Simulation summary

Compound	Space group	Functional	Result
ScNi4Au (100) surface	F-43m	DFT-r2SCAN	work function Φ 4.79 eV
Y5Si3 (0001) surface	P63/mcm	DFT-r2SCAN	specific surface energy 1.18 J/m²